First-principles data

Q: What does GGA-PBEsol give for the (010) facet of Sr<sub>2</sub>ZrO<sub>4</sub> in Pbam, No. 55 (10.2 Å film)?
A: The valence band maximum below the vacuum level is 4.49 eV.

Task: estimate the LDA result for the (100) facet of AlB<sub>2</sub>N<sub>2</sub>P in I-4m2, No. 119 (5.9 Å film) (remark: doubtful: the cells may differ in a second way, such as a distortion that only some of them made, so their differences needn't come from the stated change).
Answer: valence band maximum below the vacuum level 5.05 eV

Task: estimate the r²SCAN result for the (010) facet of Cu<sub>2</sub>CdSiS<sub>3</sub>Se in Cm, No. 8 (11.6 Å film).
Answer: valence band maximum below the vacuum level 5.71 eV

Q: What does HISS give for a sheet of ZrTi2Sn2Se10 in C2/m (2 layers)?
A: The valence band maximum below the vacuum level is 6.38 eV.

Task: estimate the r²SCAN result for the (100) facet of calcium nitride in C2/m, No. 12 (12.1 Å film).
Answer: valence band maximum below the vacuum level 2.60 eV

Task: estimate the r2SCAN+D3(BJ)-ATM result for the (010) surface of Sr2ZnGeN in P21/m (3.8 Å film).
Answer: valence band maximum below the vacuum level 2.36 eV

Q: What does GGA-PBEsol give for the (11-20) facet of CdHgO<sub>2</sub> in R-3m, No. 166 (7.0 Å film)?
A: The valence band maximum below the vacuum level is 5.54 eV.

Task: estimate the optB88-vdW result for the (010) facet of Ca<sub>4</sub>AgCuN<sub>2</sub> in Amm2, No. 38 (3.5 Å film).
Answer: valence band maximum below the vacuum level 2.68 eV

Q: What does r2SCAN+D3(BJ)-ATM+SOC give for the (110) facet of YAgS<sub>2</sub> in C2/m, No. 12 (11.5 Å film)?
A: The valence band maximum below the vacuum level is 5.63 eV.

Task: estimate the HSE06 result for the (001) surface of Y2Te3 in Fddd (6.4 Å film).
Answer: valence band maximum below the vacuum level 5.22 eV

Task: estimate the r2SCAN+rVV10 result for the (001) surface of Li2Cu2TiS4 in I-42m (5.6 Å film).
Answer: valence band maximum below the vacuum level 3.84 eV

Q: What does GGA-PBEsol give for a sheet of AgAuCl4?
A: The valence band maximum below the vacuum level is 6.59 eV.